First-principles data

Formula & Space group & System & Method & Result \\
\hline
Cu$_{4}$RhZn & Cmmm & (131) facet & RPBE & energy of carbon adsorption with the revised Perdew–Burke–Ernzerhof (RPBE) functional 2.85 eV \\
Au$_{3}$Zr & Pmmn & (001) facet & RPBE & energy of carbon adsorption with the revised Perdew–Burke–Ernzerhof (RPBE) functional 2.77 eV; energy of adsorption of CO (GGA-RPBE) -1.00 eV; RPBE ΔΔE_ads (C − CO) 3.77 eV \\
Rh$_{3}$Te$_{8}$ & R-3 & (02-21) facet & RPBE & energy of carbon adsorption with the revised Perdew–Burke–Ernzerhof (RPBE) functional 3.87 eV; energy of adsorption of CH$_{3}$ (GGA-RPBE) 1.11 eV; RPBE ΔΔE_ads (C − CH$_{3}$) 2.76 eV \\
Lu2CuAgPb2 & P3m1 & (10-12) surface & RPBE & energy of carbon adsorption with the revised Perdew–Burke–Ernzerhof (RPBE) functional 2.35 eV \\